First-principles data

We ran RPBE on CdSe [F-43m] (in tension along [111], other stresses relaxed) (remark: the same calculation in r2SCAN missed its lab check) and found that its ideal tensile strength (ITS, first local maximum in true stress) is 5.36 GPa. When TiB2 [P6/mmm] (AlB2-type structure, in tension along [0001], other stresses relaxed) is calculated with PBEsol (remark: the same calculation in r2SCAN missed its lab check; in r2SCAN an instability sets in before the peak), the ideal tensile strength (ITS, first local maximum in true stress) is 66.0 GPa.